[GAM] Hg₄ZnSe₄Te [Imm2, No. 44], +2% biaxial strain parallel to (001), zero out-of-plane strain: E_strain = 4.944 meV/atom, average in-plane stress (σxx + σyy)/2 (tensile > 0) = 1.322 GPa
[DFT (PBEsol)] VPd₃ [P6₃/mmc, No. 194], +1.5% (0001) biaxial strain: E_strain = 7.247 meV/atom, average in-plane stress (σxx + σyy)/2 (tensile > 0) = 5.261 GPa
[PET-MAD-S 1.6 (machine-learned potential)] CsICl6 [R-3], -3% biaxial strain in the (0001) plane: E_strain = 3.953 meV/atom, average in-plane stress (σxx + σyy)/2 (tensile > 0) = -0.738 GPa
[DFT (PBEsol)] δ-K₃AlF₆, +2% biaxial strain parallel to (001), zero out-of-plane strain: E_strain = 3.089 meV/atom, average in-plane stress (σxx + σyy)/2 (tensile > 0) = 1.975 GPa
[PET-MAD-S 1.6 (machine-learned potential)] Al₃B₄N₆As [R3m, No. 160], +1.6% (0001) biaxial strain: E_strain = 7.260 meV/atom, average in-plane stress (σxx + σyy)/2 (tensile > 0) = 7.863 GPa
[DFT (PBEsol)] Hf₂TiSiO₈ [Cmm2, No. 35], -3% biaxial strain parallel to (001), zero out-of-plane strain (remark: doubtful): E_strain = 34.17 meV/atom
[SevenNet-l3i5 (machine-learned potential)] Mg₂AgF₅ [Cmcm, No. 63], -2% (001) biaxial strain: E_strain = 3.820 meV/atom, average in-plane stress (σxx + σyy)/2 (tensile > 0) = -2.379 GPa
[PET-MAD-S 1.6 (machine-learned potential)] TaNb₅C₆ [R32, No. 155], -0.5% (0001) biaxial strain: E_strain = 1.338 meV/atom, average in-plane stress (σxx + σyy)/2 (tensile > 0) = -3.275 GPa
[CHGNet 0.3.0 (machine-learned potential)] LaIrPd [Imma, No. 74], +3% (001) biaxial strain: E_strain = 9.610 meV/atom, average in-plane stress (σxx + σyy)/2 (tensile > 0) = 2.460 GPa
[rev-vdW-DF2] Ga₇AlTe₃Se₅ [P3m1, No. 156], +1.5% (0001) biaxial strain: E_strain = 3.314 meV/atom, average in-plane stress (σxx + σyy)/2 (tensile > 0) = 1.321 GPa
[DFT (r2SCAN)] Sr₂SnO₄ [P4₂/ncm, No. 138], +3.6% biaxial strain parallel to (001), zero out-of-plane strain: E_strain = 27.22 meV/atom, average in-plane stress (σxx + σyy)/2 (tensile > 0) = 7.694 GPa
[SevenNet-l3i5 (machine-learned potential)] Ag₂Al [Cmmm, No. 65], +1% strain along the [010] axis, no transverse cell relaxation: E_strain = 0.583 meV/atom, uniaxial stress (tension positive) = 1.074 GPa